With HSE06, we obtain for Ni₂Co₂PdSi₁₀ (R3m) (at 3 GPa) a calculated band gap of 0.00 eV.
With LDA, we obtain for Ni₂ZrP₂ (I4/mmm) a calculated band gap of 0.00 eV.
Calculations on Ga₄Pd₂Sc (R3̄m) (+1% uniaxial strain along [11-20]) with r²SCAN yield a calculated band gap of 0.00 eV.
Calculations on GdY2Ag3In3 (Amm2) (+0.5% biaxial strain in the (001) plane) with r²SCAN yield a calculated band gap of 0.00 eV.
Calculations on In₂Ba₃As₂P₂ (Cm) (-1.5% biaxial strain in the (001) plane) with evGW@r2SCAN yield a calculated band gap of 0.72 eV.
Calculations on RhSrRbF₆ (F4̄3m) with RS-DDH yield a calculated band gap of 6.97 eV.
With HSE06, we obtain for zinc-blende gallium nitride (F4̄3m) a calculated band gap of 3.05 eV. Experimentally, it has a band gap of 3.28 eV (zincblende).
With LDA, we obtain for AuSbTe₂ (Cmmm) a calculated band gap of 0.00 eV.
Calculations on Al₃CoPt₂ (P4/mmm) with r2SCAN-L yield a calculated band gap of 0.00 eV.
Calculations on TiTaNb2W4 (C2/m) with r²SCAN yield a calculated band gap of 0.00 eV.
Calculations on monoclinic barium bismuthate (C2/m) (+3% uniaxial strain along [001]) with WC yield a calculated band gap of 0.00 eV.
Calculations on Cu₈Ni₂RhRu (I4/mmm) with r²SCAN yield a calculated band gap of 0.00 eV.
Calculations on AgK₂Cs₃Sb₂ (R3̄m) (-2.4% biaxial strain in the (10-10) plane) with sX-LDA yield a calculated band gap of 1.16 eV.
Calculations on Cd5S4Te (I-4) with r2SCAN+rVV10 yield a calculated band gap of 1.31 eV. As measured, CdS0.8Te0.2 (alloy, wurtzite, P63mc) has an optical gap of 2.0 eV (film, direct allowed transition, optical transmission).
With HSE06+D3, we obtain for CAl₄Cl₆O (R3m) (at 2 GPa) a calculated band gap of 3.27 eV.
With HSE06, we obtain for Bi₆O₈Se (R3̄) (on the lattice of Bi6O8S) a calculated band gap of 2.74 eV.